Simulation summary

C10H2F4O2S (P-1) / r2SCAN+D3(BJ) (remark: without LO-TO splitting) / highest phonon wavenumber at q = 0 (without LO–TO splitting) 3275 cm-1
SnVMoS6 (P3m1), P = 1 GPa / WC / magnetization M 0.12 μB/atom
NiAl2B2 (P4/mbm) / GGA-PBEsol (remark: doubtful) / elastic constant C33 338.3 GPa
La2IrO5 (I4/m), at 7.5 GPa / r²SCAN / lattice parameter along the a axis 9.007 Å / cell length c 5.551 Å / calculated density 8.112 g/cm^3 / ⟨d_NN⟩ 2.082 Å / smallest first-neighbour distance of iridium 1.919 Å / longest Ir–X distance (X = first-shell neighbor) 1.919 Å